DFT results

PBEsol run on monoclinic Pb7S5Se2 (C2/m, #12), In at the Pb position (In_Pb) (site 1 of 4), 1 in 21 finished: substitutional energy = 0.5 eV
SevenNet-l3i5 (machine-learned potential) run on monoclinic Sn2InSbSe5 (P21, #4), Bi at the Sn position (Bi_Sn) (2-fold site), 1 in 8 (remark: doubtful: it includes the strain energy of another functional's geometry) finished: substitutional energy = 0.5 eV
HSE06 run on orthorhombic MgB7 (magnesium heptaboride) (Imma, #74), Sn at the B position (Sn_B) (site 5 of 5), 1 in 56 finished: substitutional energy = 7.0 eV
HSE06 run on tetragonal Hf2Si (dihafnium silicide) (I4/mcm, #140), Au at the Si position (Au_Si), 1 in 8 finished: substitutional energy = 2.1 eV
optPBE-vdW run on trigonal HgPo (mercury polonide) (P3121, #152), Al at the Hg position (Al_Hg), 1 in 12 (remark: doubtful: it includes the strain energy of another functional's geometry) finished: substitutional energy = -0.3 eV
HSE06+D3(BJ) run on 2H-tantalum diselenide (P63/mmc, #194), Sn at the Ta position (Sn_Ta), 1 in 8 (remark: doubtful: it includes the strain energy of another functional's geometry) finished: substitutional energy = 3.4 eV
r2SCAN+rVV10+SOC run on tetragonal PtPd9Au2 (P4/mmm, #123), In at the Pd position (In_Pd) (site 2 of 4), 1 in 18 (remark: doubtful: it includes the strain energy of another functional's geometry) finished: substitutional energy = -1.8 eV
r2SCAN run on orthorhombic Mg3Au2In (Pmc21, #26), Zn at the In position (Zn_In), 1 in 4 (remark: doubtful) finished: substitutional energy = 0.2 eV
r2SCAN run on monoclinic LaP2 (lanthanum diphosphide) (Cc, #9), Ba at the La position (Ba_La) (site 3 of 4), 1 in 8 finished: substitutional energy = 2.0 eV
HSE06 run on fluorite-type CoSi2 (Fm-3m), In substituting for Co, 1 in 16 finished: substitutional energy = 3.7 eV
r2SCAN run on rhombohedral BaVS2O8 (R-3, #148), Cr at the vanadium position (Cr_V), 1 in 4 finished: substitutional energy = 1.2 eV
MACE-MPA-0 (machine-learned potential) run on rhombohedral Pd3CuSe6 (R3, #146), Fe at the Pd position (Fe_Pd) (site 1 of 3), 1 in 12 finished: substitutional energy = 0.2 eV